DFT results

Calculations on stibnite Sb2S3 (Pnma) with r2SCAN+D3(BJ) yield an enthalpy of formation of -0.4 eV/atom. Measurements on it find a formation enthalpy of -35.7 kcal/mol (291 K).
Calculations on Na3UO4 (I4/mmm) with PBEsol yield an enthalpy of formation of -2.4 eV/atom. When Na3UO4 (phase not stated) is measured, the formation enthalpy is -2025.1 kJ/mol (298 K).
Calculations on FrAgCuPo2 (I-4m2) with OFR2 yield an enthalpy of formation of -0.2 eV/atom.
With r²SCAN, we obtain for PdPtSi2 (Pmc2_1) an enthalpy of formation of -0.6 eV/atom.
With r²SCAN, we obtain for mercury telluride (P4_2/mnm) an enthalpy of formation of -0.2 eV/atom. As measured, HgTe (F-43m) has a formation enthalpy of -33.9 kJ/mol (298 K).
Calculations on barium zirconium sulfide (R-3c) with HSE06 yield an enthalpy of formation of -2.0 eV/atom.
Calculations on La10CuAu (I4/mmm) with SevenNet-l3i5 (machine-learned potential) (remark: doubtful: it relaxed to a cell whose proportions differ from the given one's by over 8%) yield an enthalpy of formation of -0.2 eV/atom.
With r2SCAN-L, we obtain for Ga6N2P2SbAs (P1) (remark: doubtful: it includes the strain energy of another functional's geometry) an enthalpy of formation of -0.3 eV/atom.
Calculations on WCo2Ni (P4/mmm) with SOGGA yield an enthalpy of formation of -0.1 eV/atom.
Calculations on HfZrHg2 (P4mm) with r²SCAN yield an enthalpy of formation of -0.1 eV/atom.
Calculations on RbAuSe2 (P4/mbm) with LDA yield an enthalpy of formation of -0.6 eV/atom.
Calculations on Nb3C2 (C2/m) with HSE06 (remark: doubtful: it includes the strain energy of another functional's geometry) yield an enthalpy of formation of -0.7 eV/atom.
With optB88-vdW, we obtain for Al3Ru2 (P-3m1) an enthalpy of formation of -0.5 eV/atom.
Calculations on Ba2Au4AlGaGe2 (C222) with HSE06 yield an enthalpy of formation of -0.5 eV/atom.
With WC, we obtain for magnesium selenide (P4_2/mnm) an enthalpy of formation of -1.2 eV/atom. Experiment gives MgSe (NaCl type (B1), Fm-3m) a formation enthalpy of -272 kJ/mol (298 K).
With r2SCAN+rVV10, we obtain for Zr2Pd2AlSb (I-42d) an enthalpy of formation of -0.8 eV/atom.